Q: What does r2SCAN meta-GGA give for an O atom (bonded to 1 In, 1 Ga and 2 Zn; 3.88 Å from the defect) at interstitial H (charge +1; as a hydroxyl; nearest metals Zn at 2.4 Å, Zn at 2.5 Å, In at 2.7 Å, Ga at 2.7 Å and Zn at 2.8 Å) in a-InGaZnO₄ (cooling rate 3 K/ps) (remark: such values missed their lab check; a learned potential made the glass; includes a lasting rearrangement of the glass)?
A: The oxygen-17 quadrupolar coupling C_Q is 1.82 MHz and the asymmetry parameter of the nuclear quadrupole interaction is 0.87.